Simulation summary

r2SCAN+rVV10 run on hydroxylated (101) surface of α-cristobalite SiO2, 4.9 OH nm⁻², all single silanols, reaction O-SbCl2* + H2O + H2O → O-SbCl(OH)* + HCl + H2O (co-reactant's ligand exchange; following O-H* + SbCl3 → O-SbCl2* + HCl; the grafted Sb is bonded to one O of the surface), slab model with a 1.63 nm² lateral cell (remark: the saddle may be that of another motion) finished: zero-point vibrational energy (ZPVE) correction to the barrier height, measured from the adsorbed state = -0.07 eV, zero-point vibrational energy (ZPVE) correction to the TS energy, relative to the separated reactants = 0.15 eV
r2SCAN+rVV10 run on pristine Al(111) surface, reaction F* + BF2* → BF3 (ligand's removal by a reducing agent's fragment; following BF3 → BF2* + F*; the grafted B is bonded to one Al of the surface), slab model with a 1.10 nm² lateral cell finished: zero-point energy difference between transition state and initial state = -0.01 eV, ΔZPE of reaction (to separated products) = 0.04 eV
r2SCAN+rVV10 run on hydroxylated monoclinic HfO2(-111) with 2.3 terminal and 2.3 bridging OH/nm², reaction O-H* + SiH2(NEt2)2 → O-SiH2(NEt2)* + HNEt2 (first ligand exchange), slab model with a 1.31 nm² lateral cell (remark: the reference surface relaxed to a lower form) finished: zero-point vibrational energy (ZPVE) correction to the barrier height, measured from the adsorbed state = -0.03 eV, zero-point vibrational energy (ZPVE) correction to the TS energy, relative to the separated reactants = -0.01 eV
r2SCAN+rVV10 run on otherwise Cl-terminated Ge(001)-(2×1), reaction AsH2C(CH3)3(g) → AsHC(CH3)3* + H* (dissociative adsorption) at the two atoms of one dimer (bare Ge and bare Ge), slab model with a 2.56 nm² lateral cell finished: zero-point vibrational energy (ZPVE) correction to the barrier height, measured from the adsorbed state = -0.10 eV, zero-point vibrational energy (ZPVE) correction to the TS energy, relative to the separated reactants = -0.07 eV, zero-point correction to E_ads before reaction = 0.03 eV, ZPE correction to the reaction energy, separated reactants → product = 0.01 eV